## Ga2AlP3 in Imm2, H(i)^{0} center, 30-atom cell
DFT (PBEsol) results
largest shift of a host atom: 0.703 Å

## 3R-MoS2 in R3m
DFT (r2SCAN) results
calculated band gap: 0.87 eV

## Y2O3 in R-3c, (0001)-oriented surface, 12.5 Å film
HSE06@PBE results
calculated smallest direct gap: 3.794 eV
experiment: bulk Y2O3 (Ia-3): band gap 5.6 eV (approximate)

## Ga6P5As in Pmm2
PBEsol+D3 results
calculated widest gap near the Fermi level: 1.344 eV
calculated gap between filled and empty levels: 1.344 eV

## SnSe2O6 in P21/c
DFT (PBEsol) results
calculated widest gap near the Fermi level: 3.231 eV
calculated gap between filled and empty levels: 3.231 eV

## Li2Ga2SO3 in Pc
DFT (PBEsol) results
energy of mixing from LiGaO2 and LiGaS2 in the Pna21 structure: 57.40 meV/atom

## ordered SnS1.5Se0.5 in Cm, ultrathin sheet, 3 layers
r2SCAN+D3(BJ) results
remark: doubtful
ionization energy: 6.33 eV

## CdMnS2 in Pmn21, (100)-oriented surface, 6.1 Å film
DFT (PBE) results
magnetic moment: 1.25 μB per atom

## rock-salt AgCl in Fm-3m, (001) surface, 16.8 Å film
DFT (LDA) results
ionization energy: 5.85 eV
experiment: AgCl (Fm-3m): ionisation energy 6 eV (photoemission threshold)

## Sn2ZnO3 in C2/m, (100)-oriented surface, 13.3 Å film
DFT (PBEsol) results
surface energy: 0.52 J/m²

## YScInN3 in I4mm, (110)-oriented surface, 4.7 Å film
DFT (PBEsol) results
electron affinity: 2.98 eV

## Zr8C3N5 in Cm, B(C) center (site 2 of 3), 1 in 9
PW91 results
remark: doubtful: it includes the strain energy of another functional's geometry
substitution energy: 0.89 eV

## Bi2AlRuO6 in R-3
DFT (PBE) results
remark: doubtful
density of states within about 0.4 eV of the Fermi level: 0.344 states/eV per atom
spin polarisation near the Fermi level: -69.59 %

## tetradymite-type Sb2SeTe2 in R-3m, sheet, 1 layer
revPBE+D3 results
ionization energy: 4.87 eV

## C40 TaSi2 in P6222, (0001) surface, 4.4 Å film
DFT (LDA) results
work function: 4.56 eV
experiment: TaSi2 (P6222): work function 4.71 eV (298 K)

## BiSbSeTe2 in P2/m, ultrathin sheet, 1 layer
r2SCAN+rVV10 results
calculated band gap: 0.91 eV